formula & symmetry & case & method & summed spin population Σρ(Ca) [electrons] & summed spin population Σρ(Ga) [electrons] & summed spin population Σρ(In) [electrons] & summed spin population Σρ(N) [electrons] \\
\hline
wurtzite GaN & P63mc & Ca on Ga's site next to In on Ga's site, charge 0, spin 1/2, about C1 symmetry & r2SCAN on HSE06 geometries & 0.04 & -0.03 & 0.00 & 0.99 \\